When an O atom (bonded to 3 In; 2.76 Å from the defect) at an O vacancy holding one H (charge -1; as H on metal; the missing O was bonded to 2 In and 2 Zn; nearest metals Zn at 1.8 Å, In at 2.1 Å, Zn at 2.1 Å, In at 2.4 Å and Ga at 3.3 Å) in amorphous InGaZnO$_4$ cooled from the melt at 270 K/ps is calculated with r2SCAN meta-GGA (remark: such values missed their lab check; a learned potential made the glass; it may ionize in a larger cell; metals trap two of the electrons, and in HSE06 such forms are almost never as stable as charge +1), the C_Q(¹⁷O) is 6.15 MHz and the asymmetry parameter η of the electric field gradient tensor is 0.54.